DFT results

Ta5VAu2 (#115) by PBEsol → enthalpy of formation -0.06 eV atom⁻¹
Li2MgSnTe4 (#82) by PET-OMat-S (machine-learned potential) → elastic stiffness c44 13.21 GPa, Voigt-Reuss-Hill Poisson ratio ν_VRH 0.321, speed of sound (longitudinal, polycrystalline) 2.898 km/s, shear sound speed (polycrystalline) 1.489 km/s, Debye temperature from elastic wave velocities 153.7 K